{"compound": "self-diffusion in bulk Ir", "method": "RPBE", "remark": "the same calculation in r2SCAN missed its lab check", "migration barrier of the Ir vacancy [eV]": 2.49, "migration barrier of the Ir self-interstitial [eV]": 0.10}